InAlO3 [No. 161] by DFT-PBEsol -> crystal density 6.187 g/cc, ⟨dNN⟩ 1.934 angstrom, cell parameter a 5.147 angstrom, cell parameter along the c axis 13.32 angstrom, mean bond length at the Al site for 6-fold coordination 1.936 angstrom
GaAlSc2Y2N6 [No. 5] by DFT-PBEsol -> crystal density 5.342 g/cc, ⟨dNN⟩ 2.172 angstrom, cell parameter a 5.631 angstrom, b lattice parameter 9.457 angstrom, cell parameter along the c axis 5.630 angstrom, angle β between the conventional lattice vectors a and c 111.6 deg
Ti2ZrHfMg2O10 [No. 8] by DFT-r2SCAN -> crystal density 4.826 g/cc, ⟨dNN⟩ 1.956 angstrom, cell parameter a 10.02 angstrom, b lattice parameter 3.865 angstrom, cell parameter along the c axis 10.20 angstrom, angle β between the conventional lattice vectors a and c 90.24 deg
Ti2S2TeSe [Pm] by PBE+D3(BJ) -> crystal density 4.907 g/cc, ⟨dNN⟩ 2.481 angstrom, mean bond length at the Se site for 3-fold coordination 2.563 angstrom, mean bond length at the Te site for 3-fold coordination 2.776 angstrom